crystal, space group, system, method, remark, result, expt.
Po1 Ra1, "Fm-3m, No. 225", "Pb substitutional on Ra (PbRa), 1-in-16 replacement", r²SCAN, -, "lattice parameter a 7.358 Å; ⟨dNN⟩ (dopant site, 6-fold coordination) 3.528 Å; per-atom volume change ΔV/V0 -1.690 %", -
Pt2 Se8 Sn1 Ti1, "P3m1, No. 156", "neutral Sn on the Pt site (SnPt) (site 1 of 2), 36-atom cell, μi = μi(pure element)", PET-OMat-S (machine-learned potential), doubtful: it includes the strain energy of another functional's geometry, energy of formation 0.33 eV, -
Al2 La1 Ni1 Rh1, "P4/nmm, No. 129", "(100) slab, 6.4 Å slab", GGA-PBEsol, -, workfunction 3.81 eV, -
As3 B1 Ga3 N1, "P1, No. 1", "neutral Ga on the As site (GaAs) (next to 4 Ga), 32 atoms/cell", r²SCAN, -, DOS within ~0.4 eV of EF 0.124 states/eV per atom, -
Hf3N4, R-3m, -, HSE, -, enthalpy of formation -1.65 eV per atom, -
Ti3Rh2Pt2, C2/m, "(001) surface, 18.8 Å film", r²SCAN+SOC, -, DOS within ~0.2 eV of EF 0.707 states/eV per atom, -
P2 Pb3 Se6, "P-3, No. 147", -, GGA-PBEsol, -, elastic-constant Debye temperature TD 145.0 K, -
Ga2 O7 V2, "C2/m, No. 12", "(110) slab, 9.7 Å slab", HSE, -, electron affinity 4.36 eV, -
NbV4Mn5, P4/mmm, "(110) surface, 8.1 Å film", r²SCAN, doubtful, DOS within ~0.2 eV of EF 0.582 states/eV per atom; spin polarization near the Fermi level -14.11 %; highest spin magnetic moment among all atomic sites 3.222 Bohr magnetons, -
C2 In1 Si1 Zr4, "P-6m2, No. 187", "neutral native C interstitial (C_i), 32 atoms/cell", r²SCAN+SOC, -, DOS within ~0.4 eV of EF 0.328 states/eV per atom, -
chalcopyrite ZnSiSb2, -, -, r²SCAN, -, calculated energy gap 0.83 eV, -
Br4 Hg1 Ti2, "C2/m, No. 12", "neutral Br vacancy defect (VBr) (site 2 of 2), 28 atoms/cell", PBEsol+DMFT, -, largest screened d-shell local moment in the paramagnetic phase 0.353 Bohr magnetons; largest equal-time local magnetic moment of any d shell 1.621 Bohr magnetons, -
Au1 W3, "Fm-3m, No. 225", -, MACE-MPA-0 (machine-learned potential), -, enthalpy of formation 0.55 eV per atom, -
Br1 Sb1 Sr2, "I41/amd, No. 141", "(101) slab, 17.5 Å slab", LDA, -, IP 3.28 eV, -
Ni4ZnAl, C2/m, "(100) surface, 3.8 Å film", GAM, -, workfunction 4.25 eV, -
Br2 Cl2 Mg1 Rb2, "I4/mmm, No. 139", "(100) slab, 12.5 Å slab", PBEsol+D3(BJ), doubtful: it includes the strain energy of another functional's geometry, E_surf 0.43 J/m2, -
Be12 W1, "I4/mmm, No. 139", "neutral Be vacancy defect (VBe) (10-fold site), 52-site supercell, μ_Be at the Be-rich limit", r²SCAN, -, energy of formation 1.62 eV, -
Ni6 Sc2 Si1, "P-3m1, No. 164", "(0001) slab, 15.9 Å slab", HSE, -, calculated energy gap 0.00 eV, -
C2 N2 Ti3 V1, "Cm, No. 8", "(010) slab, 7.4 Å slab", HSE, -, calculated energy gap 0.00 eV, -
Ni3 Ta2, "P4/nmm, No. 129", "Nb substitutional on Ta (NbTa) (10-fold site), 1-in-16 replacement", BEEF-vdW, -, DOS within ~0.4 eV of EF 0.541 states/eV per atom, -
chalcopyrite ZnGeAs2, "I-42d, No. 122", "Ni substitutional on Zn (NiZn), 25% Ni substitution", HSE, "doubtful: the cells may be in different spin or electronic states, so their differences needn't come from the stated change", calculated largest spacing between adjacent energy levels near the Fermi level 0.461 eV; calculated HOMO-LUMO gap 0.000 eV, "undoped ZnGeAs2 (chalcopyrite, I-42d): band gap = 1.15 eV (at Γ)"
BaZnTiSe4, P4/nbm, "(100) surface, 12.2 Å film", vdW-DF-cx, -, electron affinity 4.16 eV, -
Cs2 Pd1 Se2, "Pbam, No. 55", -, MACE-MPA-0 (machine-learned potential), -, enthalpy of formation -0.89 eV per atom, -
Ir1 Pt1 Si2 Zr2, "Pmn21, No. 31", "(010) slab, 13.1 Å slab", HSEsol, doubtful: it includes the strain energy of another functional's geometry, E_surf 2.72 J/m2, -